Computed values

crystal  space group  system  method  volume [Å³ per atom]
TiNbRh2Pt2Zn2  C222  -  SevenNet-l3i5 (machine-learned potential)  15.1
NbCuSe2  P63mc  -  r²SCAN  18.9
Cs2SrMnBr6  Fm-3m  -  MS0  36.9
Ag4Zn2Si2Se3S5  P1  -  r²SCAN  22.0
Al2SeSCl2  P-1  -  HSE06+D3  26.5
CuSnBi  P63mc  at 4 GPa  GGA-PBEsol  22.5
CdIn2Se4  I-42m  -  GGA-PBEsol  28.0
ZrPdGe  P-6m2  -  GGA-PBEsol  16.8
KLiCdS2  P2/c  -  LDA  23.8
Mg3NiO4  Pm-3m  -1.5% uniaxial strain along [110]  r²SCAN+rVV10  9.0
CdSc2Zn  P4/mmm  -  HSE  20.4
RhPt2Si  C2/m  -  r²SCAN  14.3
TaAg  P4/mmm  -  AM05  16.8
ScRhZn4  F-43m  +2.4% uniaxial strain along [001]  SevenNet-0 (machine-learned potential)  15.4
MgZnIn  P-62m  -  GGA-PBEsol  19.7
In3AlAsSb3  R3m  -  r²SCAN  32.0